- TeSe2 in C2, 2D slab, 1L: r²SCAN+D3(BJ) calculated band gap 2.00 eV
- PdTl2Br4Cl2 in I4/mmm: r2SCAN electron effective mass 0.47 electron masses
- Ta3Mo4Cr(110) in P4/mmm, 11.1 Å slab: r2SCAN density of states within about 0.2 eV of the Fermi level 0.720 states/eV per atom
- MgMnTeO6 in P312, neutral O vacancy, 27-atom cell: r²SCAN+rVV10 (remark: not the ground state) net spin moment of the cell 9 μB, largest spin moment on one atom 2.788 μB
- orthorhombic WP(010), 4.8 Å slab: PBEsol density of states within about 0.2 eV of the Fermi level 0.644 states/eV per atom
- BaPt2InSn(010) in P2_1/m, 4.7 Å slab: r2SCAN density of states within about 0.2 eV of the Fermi level 0.458 states/eV per atom
- TiCoNiZn in F-43m, Ir atom occupying a Co lattice site (Ir_Co), substitution level 1/8: PBEsol density of states within about 0.4 eV of the Fermi level 0.741 states/eV per atom, spin polarisation near the Fermi level 1.01 %
- AgCl in P42/mnm, (100) surface, 10.6 Å film: HSE06 calculated smallest direct gap 2.696 eV; vs measured: bulk AgCl (Fm-3m): smallest direct gap = 5.15 eV (single crystal, direct transition at zone centre)
- Fe2Pd8Au, (001) film, about 12 Å thick (on the ordered crystal's own axes), with Cu for the outermost Pd: HSE12s calculated band gap 0.00 eV
- NbAuAl in P-6m2, (11-20) surface, 13.1 Å film: r²SCAN+D3(BJ)+SOC density of states within about 0.2 eV of the Fermi level 0.560 states/eV per atom
- CaNbB4 in P6/mmm, (11-20) surface, 9.3 Å film: LDA density of states within about 0.2 eV of the Fermi level 0.399 states/eV per atom
- CsRbCd2OSe2 in P-1: PBEsol formation energy -1.01 eV per atom